Simulation summary

Q: What does BEEF-vdW give for Al3PO7 (space group R3m)?
A: The formation energy from the elements is -2.86 eV atom⁻¹.

Task: estimate the LDA result for Ti2MoZn (space group Fm-3m).
Answer: formation energy from the elements -0.18 eV atom⁻¹

Q: What does WC give for Mg1 Pb1 S1 Se1 (space group #123)?
A: The formation energy from the elements is -0.87 eV atom⁻¹.

Q: What does TPSS give for Mg3 Ni2 Rh1 (space group #123) (remark: doubtful: it includes the strain energy of another functional's geometry)?
A: The formation energy from the elements is -0.21 eV atom⁻¹.

Task: estimate the HSE result for Mo3 Ta2 (space group #166).
Answer: formation energy from the elements -0.21 eV atom⁻¹

Q: What does GGA-PBEsol give for As4 Fe3 Ir1 Rb2 (space group #21) (remark: doubtful)?
A: The formation energy from the elements is -0.34 eV atom⁻¹.

Task: estimate the HSE result for Co4 Ge4 Lu1 Sr1 (space group #65).
Answer: formation energy from the elements -0.28 eV atom⁻¹

Q: What does MS2 give for SnPtS2Se2 (space group P3m1) (remark: doubtful: it includes the strain energy of another functional's geometry)?
A: The formation energy from the elements is -0.39 eV atom⁻¹.

Task: estimate the HSE result for C2 Si1 V2 W1 (space group #194).
Answer: formation energy from the elements -0.32 eV atom⁻¹

Task: estimate the WC result for As4 Be1 Ge1 Mn1 Si1 (space group #82) (remark: doubtful: it includes the strain energy of another functional's geometry).
Answer: formation energy from the elements 0.00 eV atom⁻¹

Task: estimate the LDA result for Ir2 Nb1 Zr2 (space group #71) (remark: doubtful: it includes the strain energy of another functional's geometry).
Answer: formation energy from the elements -0.57 eV atom⁻¹

Q: What does r2SCAN+rVV10 give for C2 O4 Sn1 (space group #15)?
A: The formation energy from the elements is -1.28 eV atom⁻¹.

Q: What does LDA give for Ba1 Hf2 O6 Pb1 (space group #44) (remark: doubtful: it includes the strain energy of another functional's geometry)?
A: The formation energy from the elements is -3.32 eV atom⁻¹.

Q: What does HSE give for Cd1 O6 Ta2 (space group #44)?
A: The formation energy from the elements is -2.54 eV atom⁻¹.

Task: estimate the PBEsol+D3 result for In1 K1 O2 (space group #166).
Answer: formation energy from the elements -1.91 eV atom⁻¹

Task: estimate the HSE result for C4 Si3 V1 (space group #8).
Answer: formation energy from the elements -0.09 eV atom⁻¹

Measurements on Pt2Si (I4/mmm) find a formation enthalpy of -213 kJ/mol, or -0.737 eV/atom (298 K).
Q: What does LDA give for Pt2Si (space group P4/nmm) (remark: doubtful: it includes the strain energy of another functional's geometry)?
A: The formation energy from the elements is -0.58 eV atom⁻¹.

Task: estimate the r²SCAN result for Cu2 Ga1 In1 O4 (space group #51).
Answer: formation energy from the elements -1.39 eV atom⁻¹

Task: estimate the PET-OMat-S (machine-learned potential) result for Al2 Nb1 Ni1 (space group #123).
Answer: formation energy from the elements -0.41 eV atom⁻¹

Q: What does MACE-MPA-0 (machine-learned potential) give for Ge2 Nb3 Si1 W3 (space group #189)?
A: The formation energy from the elements is -0.30 eV atom⁻¹.

Q: What does r²SCAN give for PdPtH6 (space group R-3)?
A: The formation energy from the elements is 0.07 eV atom⁻¹.

Task: estimate the r2SCAN+D3(BJ)-ATM result for Mg2 S2 Sc2 Se3 (space group #164).
Answer: formation energy from the elements -1.66 eV atom⁻¹

Q: What does MS0 give for Rb1 S1 Tl1 (space group #160)?
A: The formation energy from the elements is -0.75 eV atom⁻¹.

Task: estimate the rev-vdW-DF2 result for Mo2 N1 Zr1 (space group #65) (remark: doubtful: it includes the strain energy of another functional's geometry).
Answer: formation energy from the elements -0.53 eV atom⁻¹

Task: estimate the MACE-MPA-0 (machine-learned potential) result for Au1 In2 Lu1 O6 (space group #2).
Answer: formation energy from the elements -1.83 eV atom⁻¹

Task: estimate the HSE result for Cu1 Rb1 S1 (space group #139) (remark: doubtful: it includes the strain energy of another functional's geometry).
Answer: formation energy from the elements -0.85 eV atom⁻¹

Task: estimate the r2SCAN+D3(BJ) result for CsNa2H3 (space group Immm).
Answer: formation energy from the elements -0.30 eV atom⁻¹

Q: What does r²SCAN give for Ga3 In2 Si1 Y6 (space group #107)?
A: The formation energy from the elements is -0.62 eV atom⁻¹.

Task: estimate the TPSS result for Cs2 K2 P2 Zn1 (space group #166) (remark: doubtful: it includes the strain energy of another functional's geometry).
Answer: formation energy from the elements -0.39 eV atom⁻¹

Q: What does optB88-vdW give for Cr2Sn3Ge (space group Amm2)?
A: The formation energy from the elements is 0.38 eV atom⁻¹.

Q: What does vdW-DF3-opt2 give for Rh3 Sn1 (space group #139) (remark: doubtful: it includes the strain energy of another functional's geometry)?
A: The formation energy from the elements is -0.24 eV atom⁻¹.

Task: estimate the WC result for ScRuGa (space group P-62m).
Answer: formation energy from the elements -0.62 eV atom⁻¹